Simulation summary

Q: What does r2SCAN meta-GGA give for WMo2PtN (P4/mmm)?
A: The D(EF) is 0.67 per eV per atom.